Relaxed structures from a DFT study of the aqueous cleavage of the Sc-N bond of ScCl2(H2O)-NHSc(OH)2(H2O) (a cluster model of ScN) by HF2⁻; 3 further explicit waters

They can include metastable forms and fragments. Learned potentials proposed many of the starting structures.

The reactants' complex (2 Cl, 2 F, 14 H, 1 N, 7 O and 2 Sc atoms, charge -1, singlet), relaxed in B3LYP-D4 in a continuum of water:
28
pbc="F F F"
O -1.879 -2.236 0.791
Sc -0.224 -1.005 1.471
O -0.812 -1.289 3.334
O 1.04 -2.068 0.337
N -0.953 0.674 0.308
Sc 0.028 1.295 -1.575
O 1.747 0.006 -1.108
Cl 1.088 1.759 -3.799
Cl -1.71 3.025 -1.893
F -2.39 -2.105 -1.622
F 2.986 1.432 0.706
O 1.221 2.761 -0.487
O 1.418 0.201 2.242
O -0.948 -0.349 -2.491
H -2.71 -2.189 1.288
H -1.395 -1.995 3.644
H 0.837 -2.91 -0.09
H -1.573 -1.098 -2.117
H -1.945 0.532 0.089
H 1.514 -0.868 -0.663
H -0.935 1.515 0.894
H 2.372 0.449 -0.476
H 0.784 3.436 0.053
H -2.121 -2.205 -0.207
H 1.321 0.686 3.075
H 2.074 0.715 1.664
H -0.803 -0.525 -3.432
H 1.968 2.356 0.065

An intermediate (2 Cl, 2 F, 14 H, 1 N, 7 O and 2 Sc atoms, charge -1, singlet), relaxed in B3LYP-D4 in a continuum of water:
28
pbc="F F F"
O 1.173 1.714 1.263
Sc -0.526 0.323 1.465
O -1.37 1.292 -0.112
O -2.093 -1.184 1.228
N 0.937 -1.166 0.936
Sc 1.859 -1.117 -1.101
O -1.96 -2.376 -1.114
Cl 3.709 -2.624 -0.374
Cl 2.77 -0.828 -3.46
F 0.612 -2.6 -1.587
F 2.75 0.561 -0.438
O -0.198 3.707 -0.032
O -0.887 0.649 3.352
O 0.232 0.229 -1.907
H 0.863 2.561 0.859
H -2.307 1.178 -0.322
H -2.183 -1.864 1.914
H -2.081 -1.664 0.342
H 0.567 -2.11 1.082
H -2.315 -1.785 -1.796
H 1.737 -1.091 1.573
H -0.994 -2.463 -1.326
H 0.175 3.927 -0.899
H -0.751 2.893 -0.183
H 1.846 1.344 0.625
H -1.704 0.901 3.803
H -0.424 0.677 -1.287
H 0.561 0.916 -2.505

An intermediate (2 Cl, 2 F, 14 H, 1 N, 7 O and 2 Sc atoms, charge -1, singlet), relaxed in B3LYP-D4 in a continuum of water:
28
pbc="F F F"
O -1.734 1.885 1.492
Sc 0.051 1.727 0.237
O -0.252 3.623 -0.24
O 1.094 1 1.783
N -0.822 0.099 -0.883
Sc -0.258 -2.019 -0.486
O -2.45 -0.308 2.755
Cl -2.182 -2.761 -1.876
Cl 0.686 -4.356 -0.318
F 3.033 -0.48 -1.405
F -1.184 -2.035 1.235
O 1.036 -1.766 -2.301
O 1.823 1.682 -1.022
O 1.542 -1.311 0.586
H -2.065 1.072 1.981
H 0.287 4.115 -0.874
H 0.795 0.997 2.702
H 1.395 -0.499 1.16
H -0.658 0.242 -1.884
H -3.399 -0.5 2.708
H -1.842 0.122 -0.781
H -2.014 -1.003 2.201
H 1.304 -2.591 -2.732
H -2.513 2.335 1.129
H 2.344 0.827 -1.208
H 1.852 2.219 -1.827
H 2.244 -1.038 -0.061
H 1.887 -1.275 -2.072

An intermediate (2 Cl, 2 F, 14 H, 1 N, 7 O and 2 Sc atoms, charge -1, singlet), relaxed in B3LYP-D4 in a continuum of water:
28
pbc="F F F"
O 1.584 1.677 -2.519
Sc 0.083 1.117 -0.879
O 1.099 2.123 0.571
O 1.68 -0.474 -0.653
N -1.244 0.192 0.585
Sc -0.588 -1.043 2.316
O -0.633 -0.446 -2.347
Cl 0.521 -2.256 4.269
Cl -1.826 0.574 3.843
F -2.086 -2.275 2.158
F 0.52 -2.126 0.983
O -0.769 -2.876 -1.228
O -1.104 2.513 -1.599
O 1.166 0.349 2.436
H 2.104 0.966 -2.927
H 0.771 2.99 0.849
H 1.351 -1.159 -0.012
H 2.517 -0.151 -0.288
H -1.938 -0.378 0.091
H -0.729 -1.369 -1.978
H -1.786 0.946 1.018
H -1.478 -0.242 -2.777
H -1.679 -3.125 -1.004
H -0.335 -2.682 -0.364
H -0.978 3.093 -2.361
H 1.256 2.218 -3.254
H 1.164 1.12 1.766
H 1.359 0.727 3.306

An intermediate (2 Cl, 2 F, 14 H, 1 N, 7 O and 2 Sc atoms, charge -1, singlet), relaxed in B3LYP-D4 in a continuum of water:
28
pbc="F F F"
O 0.652 -0.066 -1.952
Sc 0.051 0.872 -0.284
O 2.161 1.679 0.011
O -0.112 2.95 -1.214
N 0.42 -0.823 1.041
Sc -0.267 -2.896 0.686
O -1.923 0.568 -0.474
Cl -1.152 -3.114 3.009
Cl -1.322 -4.987 -0.278
F 1.322 4.039 0.632
F 1.444 -3.706 1.102
O 0.455 -2.567 -1.388
O -0.212 2.191 1.56
O -2.177 -1.942 0.043
H 1.472 0.142 -2.42
H 2.745 1.637 -0.762
H 0.386 3.581 -0.618
H -1.012 3.302 -1.297
H 0.062 -0.591 1.973
H -2.586 1.111 -0.025
H 1.435 -0.894 1.169
H -2.68 -2.387 -0.655
H -0.036 -3.032 -2.083
H 2.08 2.646 0.256
H 0.345 3.011 1.422
H 0.053 1.819 2.416
H -2.153 -0.949 -0.185
H 0.548 -1.595 -1.685

The products' complex (2 Cl, 2 F, 14 H, 1 N, 7 O and 2 Sc atoms, charge -1, singlet), relaxed in B3LYP-D4 in a continuum of water:
28
pbc="F F F"
O 0.929 2.566 -1.929
Sc -0.33 0.726 -1.342
O -1.481 -0.674 -0.436
O 0.15 1.557 0.702
N -2.025 2.346 -1.223
Sc 1.16 -2.001 2.529
O -0.932 -1.531 1.909
Cl 0.432 -1.665 4.9
Cl 0.484 -4.443 2.42
F 3.013 -2.374 2.982
F 1.503 -0.075 2.169
O 1.403 -0.352 -1.26
O -0.796 0.453 -3.254
O 1.596 -2.258 0.393
H 1.38 2.524 -2.787
H -1.98 -1.315 -0.962
H -0.548 1.932 1.259
H 0.668 0.938 1.289
H -2.919 1.953 -1.528
H -1.158 -1.214 0.956
H -1.837 3.144 -1.834
H -1.603 -2.189 2.143
H 1.529 -1.478 -0.288
H 2.262 0.035 -1.475
H 1.601 2.86 -1.294
H -1.546 0.85 -3.717
H -2.186 2.732 -0.288
H 1.23 -3.046 -0.034
